Simulation summary

Q: What does RPBE + harmonic transition-state theory give for F migration by the interstitial mechanism in Ni (Fm-3m) (ferromagnetic, under 1 bar each of HF and H2, as if the solution stayed dilute and no compound formed) (remark: not checked against measurements)?
A: The log10 of the permeability in atoms/(m s) (100 °C) is -46.4, the log10 of the permeability in atoms/(m s) (400 °C) is -17.7 and the log10 of the permeability in atoms/(m s) (800 °C) is -4.3.

Q: What does r2SCAN+rVV10 + harmonic transition-state theory on rescaled r2SCAN geometries and vibrations give for chlorine interstitial migration in gold dialuminide (Fm-3m) (exposed to Cl2 at 1 bar, extrapolated from infinite dilution, ignoring compound formation) (remark: not checked against measurements; the barrier differs much at the rougher settings that chose the path; reaching this path from the most stable site may cost more)?
A: The log10 of the permeability in atoms/(m s) (100 °C) is -15.3, the log10 of the permeability in atoms/(m s) (400 °C) is -0.5 and the log10 of the permeability in atoms/(m s) (800 °C) is 6.5.